compound & space group & system & functional & remark & work function [eV] \\
\hline
Sc3SnO & P4/mbm & (100) surface, 6.2 Å film & GGA-PBEsol & doubtful: this method may have relaxed the cell to another structure than the given one & 2.86 \\
full-Heusler ScPd$_{2}$Pb & - & (110) facet, film thickness 9.3 Å & LDA & - & 4.26 \\
Mg$_{3}$LaY$_{2}$Ir$_{3}$ & Amm2, no. 38 & (010) facet, film thickness 18.8 Å & mBEEF & - & 3.07 \\
Fe$_{3}$Si$_{4}$ & C2/m, no. 12 & (001) facet, film thickness 8.9 Å & GGA-PBEsol & - & 4.31 \\
ZrTiSi$_{2}$ & Pmn2$_{1}$, no. 31 & (100) facet, film thickness 7.4 Å & GGA-PBEsol & - & 3.79 \\
Zn$_{2}$Ga$_{2}$Al$_{3}$ & C2/m, no. 12 & (100) facet, film thickness 17.1 Å & r²SCAN & - & 4.27 \\
LaAu$_{2}$Zn$_{2}$ & I4/mmm, no. 139 & (100) facet, film thickness 8.2 Å & r²SCAN+SOC & - & 3.65 \\
Au$_{4}$Ag$_{5}$In & - & slab cut parallel to the (100) plane, approximately 7 Å thick, indexed in the unit cell of the ordered structure & GGA-PBEsol & - & 4.47 \\
PdTe & R3m, no. 160 & (11$\bar{2}$0) facet, film thickness 11.0 Å & r²SCAN+rVV10 & - & 5.06 \\
In$_{2}$CoNiSb$_{2}$ & - & slab cut parallel to the (11$\bar{2}$0) plane, t$_{film}$ ≈ 9 Å, surface ∥ parent {110}_cubic & GGA-PBEsol & - & 4.51 \\
AgSn2Bi & Cmcm & (001) surface, 17.1 Å film & GGA-PBEsol & - & 4.13 \\
Sc2FeSi2 & C2/m & (010) surface, 5.9 Å film & HSE & doubtful & 4.05 \\
InSn$_{3}$Bi & P2$_{1}$/m, no. 11 & (010) facet, film thickness 6.0 Å & PBEsol+D3(BJ) & - & 3.93 \\
Ti$_{5}$GeSb$_{2}$ & I4/mcm, no. 140 & (101) facet, film thickness 11.5 Å & r²SCAN & - & 3.89 \\
Y$_{3}$RuAl$_{3}$Sn$_{2}$ & P$\bar{6}$2m, no. 189 & (10$\bar{1}$0) facet, film thickness 18.6 Å & HSE03 & - & 3.32 \\
MgVGe & P4/nmm, no. 129 & (100) facet, film thickness 5.7 Å & TASK & doubtful & 3.56 \\
Nb$_{2}$VC$_{2}$ & - & slab cut parallel to the (001) plane, approximately 11 Å thick, indexed in the unit cell of the ordered structure & MS-B86bl & - & 2.99 \\
VWGe$_{4}$ & C2/m, no. 12 & (110) facet, film thickness 6.1 Å & r²SCAN & - & 4.78 \\
Nb2O2F3 & C2/c & (001) surface, 13.4 Å film & SOGGA & - & 4.12 \\
Mg$_{2}$TaPt$_{3}$ & P4/mmm, no. 123 & (101) facet, film thickness 11.1 Å & HSE & - & 4.20 \\
Rh$_{2}$Ni$_{3}$ & - & slab cut parallel to the (0001) plane, thickness ≈ 10 Å, indexed as {111} in the underlying cubic cell, Co substituted for the outermost Ni & LDA & - & 5.30 \\
La5In3 & I4/mcm & (101) surface, 8.3 Å film & r²SCAN & - & 3.17 \\
MgLaNi$_{2}$Si$_{2}$ & P$\bar{3}$m1, no. 164 & (11$\bar{2}$0) facet, film thickness 8.2 Å & GGA-PBEsol & - & 3.88 \\
Hf$_{2}$PSe & R3m, no. 160 & (11$\bar{2}$0) facet, film thickness 5.4 Å & vdW-DF3-opt2 & - & 4.05 \\